WSO6 (space group P4mm)
functional: DFT (PBE)
lowest zone-center optical phonon frequency (negative if imaginary): -159.0 cm⁻¹

tetragonal ScHgInC₂ (space group P4̄m2)
functional: DFT (PBE)
lowest zone-center optical phonon frequency (negative if imaginary): -74.46 cm⁻¹

Ba2PbTiO6 (space group Fm-3m)
functional: MACE-MPA-0 (machine-learned potential)
lowest zone-center optical phonon frequency (negative if imaginary): 47.29 cm⁻¹

trigonal CdZnSe₂ (space group P3m1)
functional: PET-OMAD-S+D3(BJ) (machine-learned potential)
lowest zone-center optical phonon frequency (negative if imaginary): 37.16 cm⁻¹

trigonal Cu₂AlGaSe₄ (space group P3̄m1)
functional: SevenNet-0 (machine-learned potential)
lowest zone-center optical phonon frequency (negative if imaginary): 20.19 cm⁻¹

CsRbCl8 (space group Pc)
functional: PET-OMat-S (machine-learned potential)
lowest zone-center optical phonon frequency (negative if imaginary): 11.98 cm⁻¹

WGe2O6 (space group C222)
functional: PET-OMat-S (machine-learned potential)
lowest zone-center optical phonon frequency (negative if imaginary): -314.0 cm⁻¹

rhombohedral MgCu₄O₅ (space group R3m)
functional: MACE-MPA-0 (machine-learned potential)
lowest zone-center optical phonon frequency (negative if imaginary): 36.16 cm⁻¹

cubic dimagnesium stannide
functional: TPSS
lowest zone-center optical phonon frequency (negative if imaginary): 187.4 cm⁻¹

cubic TiNbNi₄ (space group F4̄3m)
functional: MACE-MPA-0 (machine-learned potential)
lowest zone-center optical phonon frequency (negative if imaginary): 56.77 cm⁻¹

L12-ordered Au₃Cu, +1% (001) biaxial strain
functional: PET-OMat-S (machine-learned potential)
lowest zone-center optical phonon frequency (negative if imaginary): 72.99 cm⁻¹

trigonal MnZnS₂ (space group P3̄m1)
functional: optB88-vdW
remark: not the ground state
lowest zone-center optical phonon frequency (negative if imaginary): 86.60 cm⁻¹

rhombohedral LuAl₃O₆ (space group R3)
functional: SevenNet-l3i5 (machine-learned potential)
lowest zone-center optical phonon frequency (negative if imaginary): 158.8 cm⁻¹

LiInO2 (space group I41/amd)
functional: DFT (PBEsol)
lowest zone-center optical phonon frequency (negative if imaginary): 125.9 cm⁻¹
direction-averaged optical dielectric constant: 4.411
directionally averaged long-wavelength refractive index: 2.100
optical anisotropy Δn (ne − no): -0.012

SnSi7C8 (space group P3m1), -1% uniaxial strain along [0001]
functional: DFT (PBEsol)
lowest zone-center optical phonon frequency (negative if imaginary): 77.18 cm⁻¹
direction-averaged optical dielectric constant: 7.510
directionally averaged long-wavelength refractive index: 2.740
optical anisotropy Δn (ne − no): 0.075

trigonal CV₂ (space group P3̄m1), +0.75% (0001) biaxial strain
functional: r2SCAN meta-GGA
lowest zone-center optical phonon frequency (negative if imaginary): 213.0 cm⁻¹

trigonal Pb₃Se₂Te (space group P3̄m1), -1.5% (0001) biaxial strain
functional: GFN1-xTB (tight binding)
lowest zone-center optical phonon frequency (negative if imaginary): -62.44 cm⁻¹

GaAlSb2 (space group Pmn21)
functional: DFT (PBE)
lowest zone-center optical phonon frequency (negative if imaginary): 52.39 cm⁻¹

tetragonal NaAs (space group P4/mmm)
functional: DFT (PBEsol)
lowest zone-center optical phonon frequency (negative if imaginary): 138.3 cm⁻¹

rhombohedral Mg₂SnZn₂O₅ (space group R3m)
functional: MACE-MPA-0 (machine-learned potential)
lowest zone-center optical phonon frequency (negative if imaginary): 19.99 cm⁻¹

monoclinic Ti₂SiGe (space group P2/m), -1.5% (001) biaxial strain
functional: DFT (PBEsol)
lowest zone-center optical phonon frequency (negative if imaginary): 113.1 cm⁻¹

tetragonal Ba₂ZrRuO₆ (space group P4/mmm)
functional: SevenNet-0 (machine-learned potential)
remark: not the ground state
lowest zone-center optical phonon frequency (negative if imaginary): 74.65 cm⁻¹

cubic RuSi₂ (space group Fm3̄m)
functional: optB88-vdW
lowest zone-center optical phonon frequency (negative if imaginary): 222.2 cm⁻¹

Co3Cu4Ti (space group P3m1)
functional: SevenNet-0 (machine-learned potential)
lowest zone-center optical phonon frequency (negative if imaginary): 27.46 cm⁻¹